DFT results

- CrIrO4 [#65]: r2SCAN spin wave stiffness D 487 meV Å², exchange stiffness constant 4.6 pJ/m
- Y4Sn2Sb [I-42d]: r2SCAN spin wave stiffness D 2230 meV Å², exchange stiffness constant 4.5 pJ/m
- TiVCrFe [#99]: r2SCAN spin wave stiffness D 2530 meV Å², exchange stiffness constant 22 pJ/m
- Sr2CaNbO6 [#12]: r2SCAN spin wave stiffness D 662 meV Å², exchange stiffness constant 1.8 pJ/m
- CoPdZn2 [P4/mmm]: r2SCAN spin wave stiffness D 547 meV Å², exchange stiffness constant 6.4 pJ/m
- YCo3C [#221]: r2SCAN spin wave stiffness D 834 meV Å², exchange stiffness constant 20 pJ/m